Calculated properties

Task: estimate the r2SCAN result for ZnTiN2 (Pna21).
Answer: electronic permittivity by r2SCAN 7.25

Q: What does r2SCAN give for BaPbCl2F2 (P4/nmm)?
A: The electronic permittivity by r2SCAN is 3.52.

Q: What does r2SCAN give for stannite Cu2ZnSiTe4 (I-42m)?
A: The electronic permittivity by r2SCAN is 11.22.

Task: estimate the r2SCAN result for ordered MgTe0.75S0.25 (Pmm2).
Answer: electronic permittivity by r2SCAN 4.78

Q: What does r2SCAN give for ferroelectric LiNbO3 (R3c)?
A: The electronic permittivity by r2SCAN is 4.90.
Measurements on it find an electronic permittivity of 4.5 (single crystal, at 1060 nm, square of refractive index at 1.06 um).

Q: What does r2SCAN give for MgCdZn2Se4 (I-42m)?
A: The electronic permittivity by r2SCAN is 5.77.

Task: estimate the r2SCAN result for Li3SbO4 (P2/c).
Answer: electronic permittivity by r2SCAN 3.28

Q: What does r2SCAN give for Ga7BN8 (Cm)?
A: The electronic permittivity by r2SCAN is 5.44.

Q: What does r2SCAN give for Cu2InAlTe4 (I-4)?
A: The electronic permittivity by r2SCAN is 9.89.

Task: estimate the r2SCAN result for ordered CdSe0.25S0.75 (P-43m).
Answer: electronic permittivity by r2SCAN 5.74

Q: What does r2SCAN give for Ag2CdSiS4 (Pmn21)?
A: The electronic permittivity by r2SCAN is 5.77.

Q: What does r2SCAN give for SrAl2S4 (Cccm)?
A: The electronic permittivity by r2SCAN is 4.21.

Q: What does r2SCAN give for CuGaCl4 (P-42c)?
A: The electronic permittivity by r2SCAN is 3.31.

Task: estimate the r2SCAN result for MgB4 (Pnma).
Answer: electronic permittivity by r2SCAN 10.54

Task: estimate the r2SCAN result for MgZnSiTe4 (I-4).
Answer: electronic permittivity by r2SCAN 7.48

Q: What does r2SCAN give for Li2ZrTeO6 (R3)?
A: The electronic permittivity by r2SCAN is 3.97.